pristine (0001) facet of hexagonal-phase La2O3, O atom (in OH; bonded to H, and to 2 La of the surface; accepting an H bond from O) of reacted H2O2 (split into 2 × OH (on La)), 0.83 nm⁻² coverage by r2SCAN ΔSCF on r2SCAN+rVV10 geometries (remark: its lab check passed, but had no case like this; the substrate's O line converged slowly; other products may be lower) => initial-state part of the O 1s shift (relative to the substrate's own line) 0.53 eV
amorphous HfO2 with a surface fluorine density of 6.7 nm⁻², O atom (bonded to H and O, and to Hf of the surface; donating an H bond to F; one of 2 alike) of intact adsorbed H2O2, 0.84 nm⁻² coverage by r2SCAN ΔSCF on r2SCAN+rVV10 geometries (remark: its lab check passed, but had no case like this; one small patch, and a learned potential made the glass; the surface is metastable, as it has a lower form; a bond of the surface opens) => initial-state part of the O 1s shift (relative to the substrate's own line) 3.76 eV